Task: estimate the r2SCAN meta-GGA result for Fe1 Ti1 Zr1 (Imma).
Answer: hyperbolic spectral bandwidth Δ(ħω) 0.00 eV and mean imaginary part of the interband dielectric function from 800 to 2500 nm 46

Task: estimate the r2SCAN+SOC result for Ga1 O1 (Imm2).
Answer: valence-band spin-splitting energy 1 meV and spin splitting ΔCB 0.00 meV

Q: What does r2SCAN meta-GGA give for the 99Ru nuclear gamma resonance (NGR) spectrum of Al1 B2 Mo2 Ru5 (P4/mbm)?
A: The average Mössbauer isomer shift (IS) referenced to ruthenium metal is -0.17 mm/s.

Q: What does r2SCAN+U shifted to the HSE06 gap give for YUF6 (Fm-3m)?
A: The direct absorption coefficient at 589 nm is 0.00 per μm and the theoretical maximum power conversion efficiency of a 0.5 μm thick solar cell from direct absorption is 0.7 %.

Q: What does r2SCAN+rVV10 give for LiICl4 (P21/c)?
A: The volume is 25.3 Å³ per atom.

Task: estimate the r2SCAN meta-GGA result for Sc2MgB6 (P6/mmm).
Answer: shear modulus G 183 GPa, elastic modulus 412 GPa, Poisson ratio 0.12, mass per unit volume 3.34 g/cm³, bulk modulus B 180 GPa and universal anisotropy index A^U 0.20

Task: estimate the r2SCAN+rVV10 result for Au2 Sb1 Sr2 (Immm).
Answer: absorptive part of the interband relative permittivity at 0.5 eV 9.4, absorptive part of the interband relative permittivity at 0.75 eV 7.1, absorptive part of the interband relative permittivity at 1 eV 9.2, absorptive part of the interband relative permittivity at 1.25 eV 11, absorptive part of the interband relative permittivity at 1.5 eV 15 and absorptive part of the interband relative permittivity at 2 eV 14

Q: What does r2SCAN+rVV10 give for La1 S4 Si1 Tl1 (P21)?
A: The 6s orbital population per Tl atom (occupied states) is 1.9, the centre of gravity of the occupied Tl 6s states with respect to the top of the valence band is -3.48 eV, the 6p orbital population per Tl atom (occupied states) is 0.8, the 5d orbital population per La atom (occupied states) is 1.7, the 4f orbital population per La atom (occupied states) is 0.2 and the centre of gravity of the occupied La 4f states with respect to the top of the valence band is -1.19 eV.

Q: What does r2SCAN meta-GGA give for W1 Zn1 Zr2 (P4/mmm)?
A: The Zr–W nearest-neighbor distance is 2.87 angstrom and the Zr–Zn nearest-neighbor distance is 2.93 angstrom.

Task: estimate the r2SCAN meta-GGA result for Cu1 Nb1 Pd1 Ti1 (P4mm).
Answer: CIELAB lightness 81, CIE 1976 a* coordinate 0.00, b* 3 and colour coordinate C* (CIELAB) 3

Q: What does r2SCAN meta-GGA give for W2RhIr (Pmm2)?
A: The principal EFG component Vzz at the Rh site is 4.05 ×10²¹ V/m² and the EFG asymmetry parameter η at the Rh site is 0.71.

Task: estimate the r2SCAN meta-GGA result for HfCrAl6 (P4/mmm).
Answer: Cr quadrupolar coupling magnitude 1.80 MHz and highest zero-field quadrupole resonance frequency of the Cr nuclei 0.898 MHz

Task: estimate the r2SCAN meta-GGA result for Y2Pt2Ga (C2/c).
Answer: DOS at EF 0.57 per eV per atom

Task: estimate the r2SCAN+rVV10 result for Fr2NaPuI6 (Fm-3m).
Answer: energy above the convex hull 0.0 meV/atom, mass per unit volume 5.33 g/cm³ and formation energy per atom including spin-orbit coupling -1.559 eV per atom

Task: estimate the r2SCAN+rVV10 shifted to the HSE06 gap result for C6H3N2SBr (P-1).
Answer: refractive index n at 18° from [100] (λ = 589 nm) 1.64, index of refraction at 589 nm along a principal axis tilted 42° from b 2.24 and refractive index n for 589 nm light polarised at 28° to the c axis 2.38

Task: estimate the r2SCAN meta-GGA result for the 99Ru Mössbauer spectrum of Ti2RuIn (P4/mmm).
Answer: chemical isomer shift of Ru relative to ruthenium metal 0.14 mm/s, signed quadrupole coupling constant (QCC) of Ru 0.51 mm/s, principal EFG component Vzz at the Ru site 6.55 ×10²¹ V/m² and EFG asymmetry parameter η at the Ru site 0.00

Q: What does r2SCAN shifted to the HSE06 gap give for Ca5 Cr1 N5 (Pbcm)?
A: The refractive index n (λ → ∞) is 2.54, the ion-clamped dielectric constant is 6.47, the refractive index at 589 nm is 1.98, the long-wavelength birefringence is 0.061, the birefringence value (Δn) at λ = 589 nm is 0.401 and the direct absorption edge (α = 1 μm⁻¹) is 1.77 eV.

Q: What does r2SCAN meta-GGA give for Pt1 Rh8 Y3 (R-3m)?
A: The ρλ product along the least favorable axis is 18.3 ×10⁻¹⁶ Ω m².

Q: What does r2SCAN meta-GGA give for Ca1 Ge1 Ir1 (P21/c)?
A: The average atomic basin volume of calcium from Bader analysis is 13.3 Å³, the average atomic basin volume of iridium from Bader analysis is 26.7 Å³ and the average atomic basin volume of germanium from Bader analysis is 19.8 Å³.

Q: What does r2SCAN+rVV10 give for Bi1 Hg1 In2 (Fm-3m)?
A: The Hg 5d contribution to N(EF) in states per eV per Hg atom is 0.008, the In 5s contribution to N(EF) in states per eV per In atom is 0.11, the In 5p contribution to N(EF) in states per eV per In atom is 0.27, the Bi 6s contribution to N(EF) in states per eV per Bi atom is 0.043 and the Bi 6p contribution to N(EF) in states per eV per Bi atom is 0.27.

Q: What does r2SCAN meta-GGA give for BeP2O6 (P21/c)?
A: The band-gap shift per unit pressure is 58.1 meV/GPa, the calculated volumetric deformation potential of the energy gap is -2.32 eV, the calculated direct-gap volume deformation potential aV is -1.38 eV and the bulk modulus B is 39.9 GPa.

Task: estimate the HSE06 hybrid DFT result for Na2PuSbTe4 (P2/m).
Answer: calculated lowest direct bandgap 1.38 eV

Task: estimate the r2SCAN meta-GGA result for F3 K2 Mo1 Na1 O3 (P42nm).
Answer: calculated Eg 3.34 eV

Task: estimate the r2SCAN meta-GGA result for BaAgW2O8 (P-1).
Answer: me* 3.50 m_0